First-principles data

At the r²SCAN+rVV10 level, a short-circuited TaN(111)/Hf<sub>0.5</sub>Zr<sub>0.5</sub>O<sub>2</sub>(001)/TaN(111) capacitor with a polar Pca2_1 film and Ta-terminated electrodes (8 cation planes thick, ordered alloy, rock-salt TaN strained to fit the film, abrupt single-domain model, polarization counted from cubic fluorite, with 1/2 H added for each outermost cation at its top interface, polarized toward the top interface, at the interface that the polarization points toward) (remark: not checked against measurements; an electrode reconstructed) shows an areal density of contacts between hydrogen in the film and tantalum in the electrode of 3.8 per nm², a shortest contact distance between film H and electrode Ta atoms of 1.81 Å, an average length of interfacial contacts between H atoms of the film and Ta atoms of the electrode of 1.86 Å, an areal density of contacts between oxygen in the film and tantalum in the electrode of 11.4 per nm², a shortest contact distance between film O and electrode Ta atoms of 2.01 Å and an average length of interfacial contacts between O atoms of the film and Ta atoms of the electrode of 2.15 Å.